formula, system, theory, remark, isotropic ¹¹⁹Sn hyperfine coupling constant A_iso [MHz], ¹¹⁹Sn dipolar hyperfine coupling T (A∥ = a_iso + 2T) [MHz]
rutile stannic oxide, "substitutional F on the O site adjacent to substitutional Ga on the Sn site (F_{O}–Ga_{Sn}), charge +1, spin 1/2, about Cs symmetry, nucleus: Sn with 6 O at 2.02 to 2.21 Å, 2.21 Å from the atom with the most spin", HSE06 hybrid DFT, the isotropic part lacks core polarization, 109, 6.11